DFT results

Calculations on half-Heusler FeTaSb (space group F-43m) (+1.5% axial strain in the [110] direction) with HSE06 yield a computed minimum direct energy gap of 2.508 eV.

Calculations on hexagonal MoTiN<sub>2</sub> (space group P-6) (+1.6% equibiaxial strain in (0001)) with PBEsol yield an atomic volume of 10.6 Å^3/atom.